Calculated properties

formula & case & method & remark & thermodynamic energy threshold E$_{thr}$ at 0 K [eV] \\
\hline
dissociative electron attachment to gas-phase MoOCl$_{4}$ yielding O⁻ and MoCl$_{4}$ & - & PBE0-D3(BJ)//ωB97X-D3(BJ) & not checked against measurements & 3.08 \\
the gas-phase dissociative electron attachment e⁻ + B(iPr)Cl2 → B(iPr)Cl⁻ + Cl & - & ωB97M-V//ωB97X-D3(BJ) & not checked against measurements & 4.53 \\
gas-phase dissociative ionization e⁻ + InMeI2 → InMeI + I⁺ + 2 e⁻ & - & CCSD(T)//ωB97X-D3(BJ) & not checked against measurements & 13.06 \\
gas-phase ion-pair dissociation e⁻ + AlCl₂(OH) → AlCl(OH)⁺ + Cl⁻ + e⁻ & - & r2SCAN-D4//ωB97X-D3(BJ) & not checked against measurements & 9.06 \\
gas-phase dissociative ionization e⁻ + Si(OH)(OtBu)3 → Si(OH)(OtBu)2⁺ + OtBu + 2 e⁻ & - & ωB97M-V//ωB97X-D3(BJ) & not checked against measurements & 11.12 \\
gas-phase ion-pair formation e⁻ + B(iPr)Cl2 → B(iPr)Cl⁺ + Cl⁻ + e⁻ & - & r2SCAN-D4//ωB97X-D3(BJ) & not checked against measurements & 8.09 \\
dissociative electron attachment to gas-phase TaO$_{2}$Br yielding O⁻ and TaOBr & - & PBE0-D3(BJ)//ωB97X-D3(BJ) & not checked against measurements; a ground state's spin is unsure & 5.42 \\
gas-phase electron-impact dissociative ionization Mn(CO)₅ + e⁻ → CO⁺ + Mn(CO)₄ + 2e⁻ & - & B2GP-PLYP-D3(BJ)//ωB97X-D3(BJ) & not checked against measurements; the double hybrid and the other functionals disagree; a ground state's spin is unsure; spin-contaminated & 16.80 \\
appearance of Cl⁺ from gaseous POCl$_{3}$ under electron impact (co-products: POCl$_{2}$ + 2 e⁻) & - & PBE0-D3(BJ)//ωB97X-D3(BJ) & not checked against measurements & 16.59 \\
gas-phase dissociative electron attachment e⁻ + Sn(iPr)(NMe2) → Sn(iPr) + NMe2⁻ & - & r2SCAN-D4//ωB97X-D3(BJ) & not checked against measurements & 2.17 \\
the gas-phase ion-pair formation e⁻ + SiH3(StBu) → SiH3⁻ + StBu⁺ (rearranged) + e⁻ & - & r2SCAN-D4//ωB97X-D3(BJ) & not checked against measurements & 8.39 \\
gas-phase dissociative electron attachment e⁻ + Ni(allyl)2 → Ni(allyl)⁻ + allyl & - & PBE0-D3(BJ)//ωB97X-D3(BJ) & not checked against measurements & 2.57 \\
gas-phase ion-pair formation e⁻ + ScMe → Sc⁺ + CH3⁻ + e⁻ & - & CCSD(T)//ωB97X-D3(BJ) & not checked against measurements & 8.86 \\
gas-phase dissociative electron attachment e⁻ + Ni(EtCp)(OH) → Ni(EtCp) + OH⁻ & - & PBE0-D3(BJ)//ωB97X-D3(BJ) & not checked against measurements & 2.53 \\
gas-phase ion-pair formation e⁻ + GeMe3(NHMe) → GeMe3⁻ + NHMe⁺ (rearranged) + e⁻ & - & ωB97M-V//ωB97X-D3(BJ) & not checked against measurements & 8.20 \\
gas-phase dissociative ionization e⁻ + AlH(NMe2) → AlH + NMe2⁺ + 2 e⁻ & - & PBE0-D3(BJ)//ωB97X-D3(BJ) & not checked against measurements; a ground state's spin is unsure; the ion is taken intact, though it has a lower isomer & 11.20 \\
gas-phase ionizing electron–SiF$_{3}$(OAc) collision yielding SiF$_{3}$ + OAc⁺ + 2e (fragment ion rearranged) & - & r2SCAN-D4//ωB97X-D3(BJ) & not checked against measurements & 12.92 \\
gas-phase ion-pair formation e⁻ + Si(NHtBu)2 → Si(NHtBu)⁻ + NHtBu⁺ (rearranged) + e⁻ & - & r2SCAN-D4//ωB97X-D3(BJ) & not checked against measurements; a ground state's spin is unsure & 8.52 \\
dissociative electron attachment to gas-phase IrCl₄ yielding Cl⁻ and IrCl₃ & - & ωB97M-V//ωB97X-D3(BJ) & not checked against measurements & -1.50 \\
process e⁻ + W(CO)$_{3}$(NH$_{3}$) → W(CO)$_{2}$(NH$_{3}$)⁻ + CO (DEA, gas phase) & - & PBE0-D3(BJ)//ωB97X-D3(BJ) & not checked against measurements & 2.25 \\
dissociative electron attachment to gas-phase ZrClI yielding I⁻ and ZrCl & - & CCSD(T)//ωB97X-D3(BJ) & not checked against measurements; a ground state's spin is unsure & 1.03 \\
gas-phase dissociative electron attachment e⁻ + NiCp(OH) → NiCp + OH⁻ & - & ωB97M-V//ωB97X-D3(BJ) & not checked against measurements & 2.24 \\
gas-phase dissociative electron attachment e⁻ + C6H5I → Ph⁻ + I & parent molecule: iodobenzene & r2SCAN-D4//ωB97X-D3(BJ) & not checked against measurements & 1.86 \\
the gas-phase dissociative ionization e⁻ + AlCl(OH2) → Al(OH2)⁺ + Cl + 2 e⁻ & - & ωB97M-V//ωB97X-D3(BJ) & not checked against measurements & 10.12 \\